DFT results

| Compound | Symmetry | Functional | Ionisation energy of a free-standing layer [eV] | Vacuum potential step across an isolated monolayer [eV] | Calculated Eg(monolayer) − Eg(bulk) [eV] | Areal magnetization of an isolated monolayer [μB per nm²] | Exfoliation energy normalised by in-plane area [meV/Å^2] |
|---|---|---|---|---|---|---|---|
| ScSe3 | P21/m | vdW-DF-cx | 5.698 | 0.00 | 0.00 | 0 | 22.4 |
| ScSe2S | Cmcm | r²SCAN+D4 | 5.09 | 0.00 | 0.00 | 0 | 21.7 |